| formula | space group | method | result | expt. |
|---|---|---|---|---|
| Cs₂TlUI₈ | P1̄, no. 2 | r2SCAN+U | energy above hull 91 meV/atom; density 4.55 g/cm³ | - |
| CrP₂O₆ | C2/c, no. 15 | HSE06 | theoretical band gap 4.22 eV | - |
| SrNi₂As₂ | P4/nmm, no. 129 | r2SCAN | mean Bader basin volume (Sr) 16.9 Å³; mean Bader basin volume (Ni) 13.9 Å³; mean Bader basin volume (As) 20.6 Å³ | - |
| CsTlCu₂Se₂ | Cmcm, no. 63 | r2SCAN+rVV10 | field gradient Vzz (Cu) -8.96 ×10²¹ V/m²; field gradient's asymmetry (Cu) 0.00; quadrupole coupling size (Cu) 47.6 MHz; highest NQR line (Cu) 23.8 MHz; field gradient Vzz (Se) -11.6 ×10²¹ V/m²; field gradient's asymmetry (Se) 0.65 | - |
| Mn₂SnV₃(PO₄)₆ | P1, no. 1 | r2SCAN+U shifted to the HSE06 gap | theoretical onset above band gap 0.01 eV; onset of direct absorption at 10 per μm 1.70 eV; direct absorption at 589 nm 0.00 per μm; efficiency of an ideal solar cell 0.5 μm thick by direct absorption 14.6 % | - |
| CuCN2 | Cmcm | r2SCAN | elastic constant (C44) 4.0 GPa; elastic constant (C55) 33.8 GPa; elastic constant (C66) 17.0 GPa | - |
| La5InAl5 | P-6m2 | r2SCAN | theoretical band gap 0.00 eV | - |
| β-gallium dibromide | - | r2SCAN+rVV10 | energy above hull 24 meV/atom; cohesive energy 2.81 eV/atom; density 4.12 g/cm³ | GaBr2 (phase not stated): density 3.46 g/cm³ |
| Mg₃MnIr₂ | Fd3̄m, no. 227 | r2SCAN | states at the Fermi level 0.25 per eV per atom | - |
| CsTlAgBr₆ | C2, no. 5 | HSE06 | sizes of the largest moments within atomic spheres (Ag) 0.33 μB; sizes of the largest moments within atomic spheres (Br) 0.13 μB | - |
| Ru₂Ga | I4/mmm, no. 139 | r2SCAN | permittivity at 633 nm (ε1) 8.6; permittivity at 633 nm (ε2) 29 | - |
| RhIr2Cu | P4mm | r2SCAN | permittivity at 633 nm (ε1) -25; permittivity at 633 nm (ε2) 35 | - |
| Sc2CoAuC | P4/mmm | r2SCAN | electrons per atom (filled shells, Sc 3d) 1.8; band centre from the Fermi level (filled shells, Sc 3d) -2.65 eV; electrons per atom (filled shells, Co 3d) 7.7; band centre from the Fermi level (filled shells, Co 3d) -2.48 eV; electrons per atom (filled shells, Au 5d) 9.6; band centre from the Fermi level (filled shells, Au 5d) -5.07 eV | - |
| K2Na2NpO4 | C2/m | r2SCAN+U | energy of formation -2.22 eV per atom | - |
| Li₂CaMnCl₆ | R3, no. 146 | r2SCAN+U | electron mass (in the ab plane) 10 m_e; electron mass (along c) 27 m_e | - |
| Li₂Ca₃MgSi₂N₆ | C2/m, no. 12 | r2SCAN | distance to the next valence band 0.16 eV | - |